DFT results

A surface Pt atom (bonded to 9 Pt, and to N of the adsorbate; 0.2 Å above the adsorbate-free surface's top heavy atom; one of 2 alike) beside intact adsorbed Hf(NMe2)4 on bare Pt(111) (coverage 0.94 per nm²) was studied in r2SCAN on r2SCAN+rVV10 geometries, where its initial-state Bader charge of Pt (no core hole) equals 0.14 e and its q_Bader(Pt) with the core hole (hole charge included) equals 0.16 e.